Crystal  Space group  System  Functional  Remark  Result
hexagonal Rb2Cu2SeTe  P-6m2  -  DFT (PBEsol)  -  polycrystalline shear modulus in the Voigt-Reuss-Hill approximation 20.41 GPa; Hill Young's modulus E_H 51.29 GPa; elastic stiffness c11 87.54 GPa; elastic stiffness c12 37.40 GPa; elastic stiffness c13 12.84 GPa; elastic stiffness c33 43.63 GPa
YGaF6  Fm-3m  -  HSE06 hybrid DFT  -  calculated energy gap 8.97 eV
hexagonal BaSnTe  P-6m2  -  PET-OMat-S (machine-learned potential)  -  average volume per atom 36.9 Å3/atom
tetragonal Li2GaBTe4  I-4  -  HSE06 hybrid DFT  -  calculated energy gap 2.32 eV
orthorhombic Ca2Co2BSi  Immm  -3% biaxial strain parallel to (100), zero out-of-plane strain  PET-OMAD-S (machine-learned potential)  -  E_strained − E_unstrained 20.95 meV per atom; half-trace of the in-plane stress tensor (compression negative) -6.897 GPa
CaZnGe  P4/nmm  -  DFT (PBEsol)  -  elastic stiffness c33 98.73 GPa; elastic stiffness c44 37.93 GPa; (ρλ)_avg over directions 37.61 10⁻¹⁶ Ω m²; basal-plane resistivity scaling figure of merit (ρ_0λ) 29.75 10⁻¹⁶ Ω m²; polycrystalline Poisson's ratio ν (Hill average) 0.229; aggregate compressional wave velocity V_P 4.748 km s⁻¹
InAl5N4As2  R3  +0.8% biaxial strain in the (0001) plane  vdW-DF3-opt2  -  calculated energy gap 0.64 eV
trigonal Pt5S3Se5Te2  P3m1  at 8 GPa  LDA (VWN)  -  density of states within about 0.4 eV of the Fermi energy 0.290 states/eV per atom
tetragonal Hf2MoIn  P4/mmm  -  HSE06 hybrid DFT  without LO-TO splitting  highest-frequency Γ mode without LO–TO splitting 205 cm⁻¹
monoclinic SrCa3Pt4Ga2  C2  -  HISS  -  average volume per atom 22.0 Å3/atom
tetragonal Pt4NiAu  P4/mmm  -  EAM (force field)  -  elastic stiffness c44 53.75 GPa; polycrystalline Poisson's ratio ν (Hill average) 0.398; aggregate compressional wave velocity V_P 3.779 km s⁻¹; polycrystalline transverse sound velocity 1.554 km s⁻¹; θ_D^el 214.0 K
tetragonal InAlSn2  P4/mmm  -  r2SCAN meta-GGA  -  formation enthalpy 0.20 eV per atom
ZnHgTe2  P3m1  -1.5% biaxial strain in the (11-20) plane  r2SCAN+SOC  -  E_strained − E_unstrained 3.406 meV per atom; half-trace of the in-plane stress tensor (compression negative) -1.132 GPa
orthorhombic Ba2HfTiRh2P4  C222  -  r2SCAN meta-GGA  -  average volume per atom 21.5 Å3/atom
NaLiZrSe3  C2/m  -1.6% biaxial strain in the (001) plane  HSE06 hybrid DFT  without LO-TO splitting  highest-frequency Γ mode without LO–TO splitting 291 cm⁻¹
rhombohedral MgCdS2  R3m  at 6 GPa  HSE06 hybrid DFT  -  calculated minimum direct band gap 3.224 eV